Computed values

r2SCAN+SOC predicts that a (001) slab of orthorhombic VPtB (vanadium platinum boride) in Cmcm (5.8 Å thin film) has a density of states within about 0.2 eV of the Fermi level of 0.716 states/eV per atom.